Simulation summary

LaLuS3 in Pnma | r2SCAN meta-GGA | me*: 1.15 mₑ
Ag2HgSnSe4 in Pmn21, Te substituting for Ag, 1 in 8 | DFT (PBEsol) | energy of substitution: 1.34 eV
intermetallic CoCuAl3 in R3m, neutral vacant Al site (Va_{Al}) (next to 3 Co), 35-site supercell | DFT (PBEsol) | average DOS within approximately ±0.4 eV of the Fermi level: 0.715 states/eV per atom | spin polarisation near the Fermi level: -32.82 % | total magnetization of the cell: 7.083 μ_B | largest atomic spin magnetic moment: 1.251 μ_B
Cd3Hg2Te5 in Imm2, (100) surface, 9.2 Å film | r2SCAN+D3(BJ) | EA: 3.98 eV
magnesium copper arsenide MgCuAs in P63mc, (11-20) facet, 4.1 Å thick film | DFT (PBEsol) | average nearest-neighbour interatomic distance: 2.482 angstrom | film thickness measured between the outermost atomic centers: 2.218 angstrom | min. internuclear distance: 2.470 angstrom
yttrium rhodium aluminum germanide YRhAl4Ge2 in R-3m, substitutional Co on the Rh site (Co_{Rh}), 1/4 substitution | r2SCAN meta-GGA | energy of substitution: 1.52 eV
thorium iron hydride ThFeH6 in R-3m, neutral vacant Th site (Va_{Th}), 32-site supercell | DD-r2SCANH | calculated largest eigenvalue gap in the neighborhood of the Fermi level: 2.004 eV | calculated HOMO-LUMO gap: 2.004 eV
intermetallic MoCo2Al(110) surface in Fm-3m, 8.2 Å thick film | DFT (PBEsol) | net magnetization: 0.24 μB per atom
PtZnC4N4 in P42/mcm, P substituting for C, 1 in 16 | DFT (PBEsol) | total magnetization of the cell: 1.004 μ_B | largest atomic spin magnetic moment: 0.170 μ_B
ZnCd3STe3 in R3m | DFT (PBEsol) | ΔE_mix vs. P-43m Cd4STe3 and P-43m Zn4STe3: 6.127 meV per atom
Pb4Sn3Se2Te5 in Cm | mTASK | calculated largest eigenvalue gap in the neighborhood of the Fermi level: 0.729 eV | calculated HOMO-LUMO gap: 0.729 eV
K3H2F(100) surface in Immm, 7.7 Å thick film | r2SCAN+rVV10 | EA: 0.48 eV
intermetallic WMo8(100) surface in I4/mmm, 9.4 Å thick film | HISS | calculated band gap: 0.00 eV
HfTi3C2As2(11-20) surface in P3m1, 6.4 Å thick film | r2SCAN meta-GGA | average DOS within approximately ±0.2 eV of the Fermi level: 0.594 states/eV per atom
Hg2Zn2STe3 in Cm, substitutional Sb on the Zn site (Sb_{Zn}) (next to 4 Te), 1/8 substitution | r2SCAN meta-GGA | a: 16.22 angstrom | cell parameter along the b axis: 4.475 angstrom | length of lattice vector c: 7.625 angstrom | ⟨d⟩ from the doped site to its 4 NNs: 2.945 angstrom | relative change in volume per atom: 3.635 %
YHSe2 in P21/m, two-dimensional structure, 1-layer-thick film | HLE17 | ionization energy: 7.50 eV